{"compound": "interstitial H in amorphous In-Ga-Zn-O with an In:Ga:Zn atomic ratio of 1:1:2", "system": "charge -1, as a hydroxyl whose O is bonded to Ga at 1.88 Å, Zn at 2.13 Å, In at 2.45 Å, with the next O 1.71 Å from H", "method": "r2SCAN meta-GGA", "remark": "a learned potential made the glass; this method's wavenumbers just missed their lab check", "ν_O-H (harmonic) [cm-1]": 3116, "r(O–H) [angstrom]": 0.995, "QTAIM charge of H [e]": 0.63}